Computed values

Compound & Space group & Case & Method & Remark & Dissociation barrier of adsorbed H$_{2}$O with the functional used in this calculation [eV] & E$_{TS}$ for H$_{2}$O dissociation with this run's functional [eV] \\
\hline
orthorhombic ZnIn$_{2}$GeN$_{4}$(110) surface & Pmn2$_{1}$, orthorhombic & - & r2SCAN & on (110), O nearest to In, H to N & 0.01 & -1.38 \\
MgIn2SnN4 & Pmn21 & (010) surface & r2SCAN+rVV10 & on (010), O nearest to In, H to N & 0.01 & -0.87 \\